Calculated properties

NiCo3 (space group P6_3/mmc), Al at an interstitial site (Al_i)
functional: r²SCAN
remark: with one Co atom pushed out of its site
partial atomic volume of a single added Al atom: 23.9 Å³

Nb4N5 (space group I4/m), interstitial Al
functional: r²SCAN
partial atomic volume of a single added Al atom: 3.1 Å³
difference in total cell magnetic moment (with minus without one interstitial Al atom): 0.00 μB

ordered CdTe0.8Se0.2 (space group P3m1), Al at an interstitial site (Al_i)
functional: r²SCAN+rVV10
remark: with one Cd atom pushed out of its site
partial atomic volume of a single added Al atom: 22.1 Å³

Pt7Au (space group Fm-3m), interstitial Al
functional: r²SCAN
partial atomic volume of a single added Al atom: 23.5 Å³
difference in total cell magnetic moment (with minus without one interstitial Al atom): 2.97 μB

Ti2SiC MAX phase, Al at an interstitial site (Al_i)
functional: r²SCAN
partial atomic volume of a single added Al atom: 13.3 Å³
difference in total cell magnetic moment (with minus without one interstitial Al atom): 0.00 μB

B1 cadmium sulfide, Al at an interstitial site (Al_i)
functional: r²SCAN
partial atomic volume of a single added Al atom: 32.7 Å³
difference in total cell magnetic moment (with minus without one interstitial Al atom): 0.00 μB